Simulation summary

Task: estimate the PET-OMat-S (machine-learned potential) result for AgInSnS4 in I-4 (remark: without LO-TO splitting).
Answer: maximum zone-center phonon frequency (no LO-TO splitting) 322 1/cm